crystal  system  method  remark  gallium-69 contact hyperfine constant [MHz]  axial hyperfine coupling constant b of ⁶⁹Ga (with A∥ = a + 2b) [MHz]
monoclinic gallium sesquioxide  Tc incorporated on the Ga sublattice, charge +1, spin 3/2, on the Ga site with 6 O at a mean 2.00 Å, about Cs symmetry, nucleus: Ga with 4 O at 1.82 to 1.89 Å, 3.45 Å from the atom with the most spin, mean of 2 alike  HSE06  the isotropic part lacks core polarization  9.51  0.83
gallium mononitride  Ca incorporated on the Ga sublattice, charge +1, spin 1, about Cs symmetry, nucleus: Ga with 4 N at 1.93 to 1.95 Å, 3.4 Å from the atom with the most spin, mean of 2 alike  HSE06  the isotropic part lacks core polarization  -6.87  0.28
gallium monoarsenide  vacancy–Zn complex (Vac_As–Zn_Ga), charge -1, spin 1/2, about Cs symmetry, nucleus: Ga with 3 As at 2.49 Å, with the most spin  DD-PBE0 on HSE06 geometries  this charge is never the stable one; the isotropic part lacks core polarization  2005  61.3